1. LaY<sub>2</sub>In<sub>3</sub> [P4/mmm, tetragonal]: GGA-PBEsol atomic volume 27 Å³/atom